Calculated properties

Calculations on orthorhombic Co5 Ga6 (space group Immm, No. 71) (-1% uniaxial deformation along [100]) with PET-OMat-S (machine-learned potential) yield a mean atomic volume of 12.7 Å³/atom.